{"formula": "Zn2NI", "sg": "Pnma", "xc": "HSE", "κ_lat (a axis, 300 K, HSE06 BTE) [W/(m·K)]": 1.56, "HSE06-BTE κl ∥ b at 300 K [W/(m·K)]": 1.93, "lattice thermal cond. κ_latt ∥ c (T = 300 K, HSE06, Boltzmann eq.) [W/(m·K)]": 1.43, "phonon mean-free-path at a normalised accumulated thermal conductivity of 0.5 at 300 K (Peierls–Boltzmann equation, HSE06) [nm]": 6.5, "κL,avg (300 K, isotopically pure, BTE, HSE06) [W/(m·K)]": 1.78, "Γ_4ph/Γ_total of heat-carrying modes (300 K, BTE, HSE06) [%]": 32.4}
{"formula": "Cu2GeHgS2Se2", "sg": "C2", "xc": "HSE", "computed min. direct gap [eV]": 0.82, "ρ_calc [g/cm³]": 5.94, "E_compound − E_competing phases [meV/atom]": 10}
{"formula": "Be2GeN4Si", "sg": "Pc", "xc": "r²SCAN", "ρ_calc [g/cm³]": 4.14, "E_compound − E_competing phases [meV/atom]": 3, "cohesive energy of the solid [eV atom⁻¹]": 5.49}
{"formula": "cadmium sulphate (1 1 2) surface", "sg": "Cmcm", "xc": "r²SCAN", "surface energy γ [J/m2]": 0.40}